{"formula": "alpha-CaF2", "case": "gold substitutional on calcium, growth conditions chosen to minimise the dopant's formation energy, chemical potentials of 0 eV (Au) and -9.34 eV (Ca) referenced to the elements", "xc": "r2SCAN with HSE06 band edges", "remark": "an unsure finite-size correction; not checked against measurements", "formation energy with Fermi level at valence band top (charge +3) [eV]": -2.77, "formation energy with Fermi level at valence band top (charge -3) [eV]": 19.52, "formation energy with Fermi level at valence band top (charge -4) [eV]": 29.47}
{"formula": "Ga3AlP4", "sg": "P-43m, no. 215", "case": "selenium substitutional on phosphorus, ordered alloy, under the most favorable growth conditions for the defect, Δμ_Se = -1.38 eV and Δμ_P = -1.04 eV relative to the elemental phases", "xc": "r2SCAN with HSE06 band edges", "remark": "not checked against measurements", "formation energy with Fermi level at valence band top (charge +1) [eV]": -0.81, "formation energy with Fermi level in mid gap [eV]": 0.34}
{"formula": "WO3", "sg": "P2_1/c, no. 14", "case": "manganese in an interstitial position, dopant-favourable growth limit, μ_Mn − μ_Mn(elemental) = -2.4 eV", "xc": "r2SCAN with HSE06 band edges", "remark": "not converged with the cell's size; a lower state may be missing; not checked against measurements", "formation energy with Fermi level at valence band top (charge +5) [eV]": -9.28}
{"formula": "YAG (Y3Al5O12)", "sg": "Ia-3d, no. 230", "case": "cobalt substitutional on yttrium, atoms exchanged with reservoirs of the pure elements", "xc": "hybrid DFT (HSE06)", "remark": "a hybrid suits this metal reservoir poorly; not checked against measurements", "formation energy with Fermi level at valence band top (charge -2) [eV]": 15.72}
{"formula": "ScAl7N8", "sg": "Cm, no. 8", "case": "cadmium substitutional on aluminum, ordered alloy structure, 2a position with 4 bonds to N averaging 1.91 Å in the host, growth conditions minimizing the defect formation energy, μ − μ(element) = 0 eV for Cd and -2.23 eV for Al", "xc": "r2SCAN with HSE06 band edges", "remark": "the host itself is unstable; the chemical potentials are unsure; not converged with the cell's size; not checked against measurements", "formation energy with Fermi level at valence band top (charge +1) [eV]": 4.39, "formation energy with Fermi level at valence band top (charge 0) [eV]": 3.70, "formation energy with Fermi level at valence band top (charge -1) [eV]": 4.89, "formation energy with Fermi level at valence band top (charge -2) [eV]": 10.68, "formation energy with Fermi level in mid gap [eV]": 2.22}
{"formula": "rhombohedral Bi2Te3", "sg": "R-3m", "case": "Ba on Bi's site, in the growth that favours it most, with chemical potentials relative to the elements of -3.95 eV for Ba and -0.28 eV for Bi", "xc": "r2SCAN+rVV10 with HSE06 band edges + a hydrogenic model with r2SCAN's band mass", "remark": "not checked against measurements", "formation energy with Fermi level at valence band top (charge 0) [eV]": 1.34}
{"formula": "zircon-type HfSiO4", "case": "bismuth substitutional on silicon, atoms exchanged with reservoirs of the pure elements", "xc": "hybrid DFT (HSE06)", "remark": "an unsure finite-size correction; not checked against measurements", "formation energy with Fermi level at valence band top (charge -5) [eV]": 39.39}
{"formula": "luzonite-type Ga3AlAs4", "case": "tantalum substitutional on aluminum, ordered alloy, under the most favorable growth conditions for the defect, Δμ_Ta = -0.51 eV and Δμ_Al = -0.49 eV relative to the elemental phases", "xc": "r2SCAN with HSE06 band edges", "remark": "not checked against measurements", "formation energy with Fermi level at valence band top (charge +2) [eV]": 1.65, "formation energy with Fermi level at valence band top (charge +1) [eV]": 1.95, "formation energy with Fermi level at valence band top (charge 0) [eV]": 2.62, "formation energy with Fermi level at valence band top (charge -1) [eV]": 4.54, "formation energy with Fermi level at valence band top (charge -2) [eV]": 6.79, "formation energy with Fermi level in mid gap [eV]": 2.62}
{"formula": "BiSbTe3", "sg": "P2/m, no. 10", "case": "germanium substitutional on antimony, ordered alloy, under the most favorable growth conditions for the defect, Δμ_Ge = -0.26 eV and Δμ_Sb = -0.33 eV relative to the elemental phases", "xc": "r2SCAN+rVV10 with HSE06 band edges + a hydrogenic model with r2SCAN's band mass", "remark": "an unsure finite-size correction; not checked against measurements", "formation energy with Fermi level at valence band top (charge 0) [eV]": 0.42}
{"formula": "α-Ga2O3", "case": "strontium substitutional on gallium, growth conditions chosen to minimise the dopant's formation energy, chemical potentials of -5.75 eV (Sr) and -3.53 eV (Ga) referenced to the elements", "xc": "r2SCAN with HSE06 band edges", "remark": "not converged with the cell's size; not checked against measurements", "formation energy with Fermi level at valence band top (charge +3) [eV]": 2.51, "formation energy with Fermi level at valence band top (charge +1) [eV]": 3.76, "formation energy with Fermi level at valence band top (charge -1) [eV]": 5.86, "formation energy with Fermi level in mid gap [eV]": 3.54}
{"formula": "1T-HfS2", "sg": "P-3m1, no. 164", "case": "rhenium substitutional on hafnium, Δμ_Re = 0 eV, Δμ_Hf = 0 eV, relative to the elemental phases", "xc": "r2SCAN+rVV10 with HSE06 band edges", "remark": "the defect may not keep this charge in a larger cell; not checked against measurements", "formation energy with Fermi level at valence band top (charge +3) [eV]": 4.69}
{"formula": "C-type Sc2O3", "case": "platinum in an interstitial position, dopant-favourable growth limit, μ_Pt − μ_Pt(elemental) = 0 eV", "xc": "r2SCAN with HSE06 band edges", "remark": "a lower state may be missing; an unsure finite-size correction; not checked against measurements", "formation energy with Fermi level at valence band top (charge +4) [eV]": -3.16, "formation energy with Fermi level at valence band top (charge +3) [eV]": -1.47}
{"formula": "ferroelectric LiTaO3", "case": "calcium substitutional on lithium, growth conditions chosen to minimise the dopant's formation energy, chemical potentials of -2.67 eV (Ca) and -1.27 eV (Li) referenced to the elements", "xc": "r2SCAN with HSE06 band edges", "remark": "not checked against measurements", "formation energy with Fermi level at valence band top (charge +1) [eV]": -3.54, "formation energy with Fermi level in mid gap [eV]": -0.83}
{"formula": "Al2SbAs", "sg": "P-4m2", "case": "interstitial Fe, an ordered alloy, in the growth that favours it most, with chemical potentials relative to the elements of -0.1 eV for Fe", "xc": "r2SCAN+rVV10 with HSE06 band edges", "remark": "a lower state may be missing; the defect may not keep this charge in a larger cell; not checked against measurements", "formation energy with Fermi level at valence band top (charge -1) [eV]": 4.03}
{"formula": "sphalerite (ZnS)", "case": "titanium substitutional on zinc, growth conditions chosen to minimise the dopant's formation energy, chemical potentials of -1.35 eV (Ti) and 0 eV (Zn) referenced to the elements", "xc": "r2SCAN with HSE06 band edges", "remark": "not checked against measurements", "formation energy with Fermi level at valence band top (charge +2) [eV]": -1.54, "formation energy with Fermi level at valence band top (charge +1) [eV]": -0.59, "formation energy with Fermi level at valence band top (charge 0) [eV]": 1.35, "formation energy with Fermi level at valence band top (charge -1) [eV]": 5.38, "formation energy with Fermi level in mid gap [eV]": 1.09}
{"formula": "InAlP2", "sg": "P-4m2", "case": "Hf on Al's site, in the growth that favours it most, with chemical potentials relative to the elements of -2.71 eV for Hf and -1.33 eV for Al", "xc": "r2SCAN with HSE06 band edges", "remark": "not checked against measurements", "formation energy with Fermi level at valence band top (charge +1) [eV]": 0.72, "formation energy with Fermi level at valence band top (charge -1) [eV]": 4.73, "formation energy with Fermi level in mid gap [eV]": 1.85}
{"formula": "MgZnO2", "sg": "Pmc2_1, no. 26", "case": "boron substitutional on magnesium, ordered alloy, under the most favorable growth conditions for the defect, Δμ_B = -2.01 eV and Δμ_Mg = -2.66 eV relative to the elemental phases", "xc": "r2SCAN with HSE06 band edges + a hydrogenic model with r2SCAN's band mass", "remark": "the host itself is unstable; the chemical potentials are unsure; not checked against measurements", "formation energy with Fermi level at valence band top (charge 0) [eV]": 1.89}
{"formula": "Mg3CdTe4", "sg": "P-43m", "case": "Mo on Cd's site, an ordered alloy, in the growth that favours it most, with chemical potentials relative to the elements of -0.03 eV for Mo and -0.54 eV for Cd", "xc": "r2SCAN+rVV10 with HSE06 band edges", "remark": "not checked against measurements", "formation energy with Fermi level at valence band top (charge +2) [eV]": 0.80, "formation energy with Fermi level at valence band top (charge +1) [eV]": 1.47, "formation energy with Fermi level at valence band top (charge 0) [eV]": 3.41, "formation energy with Fermi level at valence band top (charge -1) [eV]": 4.95, "formation energy with Fermi level in mid gap [eV]": 2.85}
{"formula": "rhombohedral LaAlO3", "sg": "R-3c", "case": "B on O's site, in the growth that favours it most, with chemical potentials relative to the elements of -0.6 eV for B and -5.63 eV for O", "xc": "r2SCAN with HSE06 band edges", "remark": "an unsure finite-size correction; not checked against measurements", "formation energy with Fermi level at valence band top (charge +5) [eV]": -11.21, "formation energy with Fermi level in mid gap [eV]": 2.09}
{"formula": "InAl3As4", "sg": "P-43m, no. 215", "case": "zirconium substitutional on indium, ordered alloy, under the most favorable growth conditions for the defect, Δμ_Zr = -1.89 eV and Δμ_In = 0 eV relative to the elemental phases", "xc": "r2SCAN with HSE06 band edges + a polaron self-interaction correction", "remark": "not checked against measurements", "formation energy with Fermi level at valence band top (charge 0) [eV]": 2.47}
{"formula": "Zn2SnO4", "sg": "P4_122, no. 91", "case": "yttrium substitutional on tin, Δμ_Y = 0 eV, Δμ_Sn = 0 eV, relative to the elemental phases", "xc": "r2SCAN with HSE06 band edges", "remark": "not checked against measurements", "formation energy with Fermi level at valence band top (charge +1) [eV]": -2.43, "formation energy with Fermi level at valence band top (charge -1) [eV]": -1.10, "formation energy with Fermi level in mid gap [eV]": -2.74}